We ran DFT (PBEsol) on TiCuSn4 (space group P4/mcc) and found that its energy of formation is -0.1 eV/atom. When ordered Sn₀.₅Si₀.₅N (space group Ima2) is calculated with DFT (PBEsol), the energy of formation is -0.6 eV/atom. When ordered CdS₀.₈Se₀.₂ (space group R3̄m) is calculated with DFT (PBEsol), the energy of formation is -0.5 eV/atom. We ran DFT (r2SCAN) on Rb₃As₂ (space group C2/c) and found that its energy of formation is -0.5 eV/atom. We ran DFT-LDA on Sc₂O (space group I4₁/amd) (remark: doubtful: it includes the strain energy of another functional's geometry) and found that its energy of formation is -2.3 eV/atom. When ordered Ta₀.₅Nb₀.₅TiAl₂ (space group I4/mmm) is calculated with PET-OMAD-S (machine-learned potential), the energy of formation is -0.3 eV/atom. When ordered Hf₀.₇₅Ti₀.₂₅S₀.₅SeTe₀.₅ (space group Cm) is calculated with rev-vdW-DF2, the energy of formation is -1.2 eV/atom. We ran DFT (PBEsol) on V₄Ni₂P₃ (space group Amm2) and found that its energy of formation is -0.9 eV/atom. We ran DFT-LDA on Mn₂RuSn (space group F4̄3m) (remark: doubtful: it includes the strain energy of another functional's geometry) and found that its energy of formation is 0.1 eV/atom. When ordered ZrTe₂.₅S₀.₅ (space group Pm) is calculated with rev-vdW-DF2, the energy of formation is -0.8 eV/atom. When InBi₄Te₇ (space group P3̄m1) is calculated with rVV10, the energy of formation is -0.2 eV/atom. Experimentally, Bi2Te2Se (R-3m) has a formation enthalpy of -112 kJ/mol. We ran r2SCAN+rVV10 on Bi₂Te₂Se (space group Cm) (remark: doubtful: it includes the strain energy of another functional's geometry) and found that its energy of formation is -0.3 eV/atom. We ran DFT-LDA on La2RuSi (space group R3m) (remark: doubtful: it includes the strain energy of another functional's geometry) and found that its energy of formation is -0.4 eV/atom. When Hf₄GeC₂Bi (space group P6̄m2) is calculated with DFT (PBEsol), the energy of formation is -0.8 eV/atom. When Mg3RhAg2 (space group P4/mmm) is calculated with r2SCAN+SOC, the energy of formation is -0.3 eV/atom. We ran MACE-MPA-0+D3(BJ) (machine-learned potential) on an isolated sheet of ordered HfS₀.₅Se₁.₅ (space group P2₁/m) (1L) and found that its energy of formation is -1.4 eV/atom. When InGa2Te2Se (space group Cm) is calculated with optB88-vdW (remark: doubtful: it includes the strain energy of another functional's geometry), the energy of formation is -0.4 eV/atom. We ran DFT (PBEsol) on ordered Zn₀.₅Cd₀.₅S₀.₂₅Se₀.₂₅Te₀.₅ (space group P4̄) and found that its energy of formation is -0.5 eV/atom. We ran hybrid DFT (HSE06) on Al₃AsSb₂ (space group I4̄m2) and found that its energy of formation is -0.4 eV/atom. When V2Sn2S5Se3 (space group Cm) is calculated with r2SCAN+D3(BJ), the energy of formation is -0.7 eV/atom. When Hf₄Zr₃ScAl₁₂ (space group P1) is calculated with DFT (PBEsol), the energy of formation is -0.5 eV/atom. When ordered Ga₀.₁₂₅Al₀.₈₇₅As (space group Pmm2) is calculated with DFT (r2SCAN), the energy of formation is -0.6 eV/atom. When FeCo3Ni2 (space group P3m1) is calculated with SevenNet-0 (machine-learned potential), the energy of formation is 0.1 eV/atom. We ran MACE-MPA-0 (machine-learned potential) on HfLi₄Hg (space group C2/m) and found that its energy of formation is 0.1 eV/atom. We ran DFT-LDA on ordered Li₂CdSiSe₀.₅S₂.₅Te (space group P1) (remark: doubtful: it includes the strain energy of another functional's geometry) and found that its energy of formation is -0.9 eV/atom. We ran DFT (r2SCAN) on NbV₃O₈ (space group Pm) and found that its energy of formation is -2.6 eV/atom. We ran DFT-LDA on KPdH (space group Cmcm) (remark: doubtful: it includes the strain energy of another functional's geometry) and found that its energy of formation is -0.2 eV/atom. When Ti₂MnFe (space group Fm3̄m) is calculated with DFT (r2SCAN) (remark: doubtful), the energy of formation is -0.2 eV/atom. When ordered Mo₀.₅W₀.₅Ni₄ (space group P2/m) is calculated with DFT (PBEsol), the energy of formation is 0.1 eV/atom. We ran DFT (PBEsol) on Y₆NiSiGe (space group P6̄) and found that its energy of formation is -0.5 eV/atom. When ZrSeS (space group Imma) is calculated with PET-OMAD-S (machine-learned potential), the energy of formation is -1.5 eV/atom. When K4AuCuAsP (space group Cm) is calculated with DFT (r2SCAN), the energy of formation is -0.5 eV/atom.